Computed values

When an m-HfO2 (010) slab in vacuum (P21/c, 6 cation layers) (1 NH3(ads) per side per cell, cell area 26 Å²) is calculated with PBEsol on r²SCAN+rVV10 geometries (remark: not checked against measurements; sensitive to the arrangement of H), the magnitude of the difference between its faces' vacuum levels is 0.01 eV.
When an m-ZrO2 (110) slab in vacuum (P21/c, 8 cation layers) (5 H2O(ads) per side per cell, cell area 39 Å²) is calculated with r²SCAN on r²SCAN+rVV10 geometries (remark: not checked against measurements; some molecules are loosely bound and turn easily; sensitive to the arrangement of H), the magnitude of the difference between its faces' vacuum levels is 0.00 eV.
When a vacuum-separated Hf0.5Zr0.5O2 (001) slab containing 6 cation planes and constructed from the tetragonal structure (space group P42/nmc) (1 NH3 adsorbed on each side of the slab per 26 Å² cell, Hf and Zr on alternating planes, indexed to a 3.6 × 3.6 × 5.2 Å bulk cell) is calculated with LDA on r²SCAN+rVV10 geometries (remark: not checked against measurements; the film left that phase as it relaxed, and what it became depends on the search; sensitive to the arrangement of H), the magnitude of the difference between its faces' vacuum levels is 0.00 eV.